crystal  symmetry  case  theory  result
GaZn2AgSe4  I-42m  -  DFT (r2SCAN)  κ_L along the highest-κ direction at 300 K (r2SCAN, BTE) 3.14 W m⁻¹ K⁻¹
monoclinic strontium zinc tungstate  -  -  DFT (r2SCAN)  κ_L along the highest-κ direction at 300 K (r2SCAN, BTE) 2.83 W m⁻¹ K⁻¹
PdLi2O2  Immm  -  DFT (r2SCAN)  κ_L along the highest-κ direction at 300 K (r2SCAN, BTE) 37.38 W m⁻¹ K⁻¹
GaYBa2Te5  Cmc21  -  DFT (r2SCAN)  κ_L along the highest-κ direction at 300 K (r2SCAN, BTE) 2.24 W m⁻¹ K⁻¹
thortveitite-type indium disilicate  -  -  DFT (r2SCAN)  κ_L along the highest-κ direction at 300 K (r2SCAN, BTE) 10.84 W m⁻¹ K⁻¹
MgGeB2O6  R-3  -  DFT (r2SCAN)  κ_L along the highest-κ direction at 300 K (r2SCAN, BTE) 22.30 W m⁻¹ K⁻¹
Ce3Pt3Sb4  I-43d  -  DFT (r2SCAN)  κ_L along the highest-κ direction at 300 K (r2SCAN, BTE) 2.23 W m⁻¹ K⁻¹
Zn3HgTe4  I-42m  temperature: 300  DFT (r2SCAN)  κ_L along the highest-κ direction at 300 K (r2SCAN, BTE) 2.94 W m⁻¹ K⁻¹; direction-averaged phonon thermal conductivity of the isotopically pure crystal at 300 K from the Boltzmann transport equation with r2SCAN 2.87 W m⁻¹ K⁻¹; fractional four-phonon contribution to the inverse lifetime of heat-carrying phonons at 300 K from Boltzmann transport theory at the r2SCAN level 22.0 %; Λ_50 at 300 K (phonon BTE, r2SCAN) 73.9 nm; r2SCAN-BTE κ_l ∥ a at 300 K 2.94 W m⁻¹ K⁻¹; κ_lat,b (300 K, BTE, r2SCAN) 2.94 W m⁻¹ K⁻¹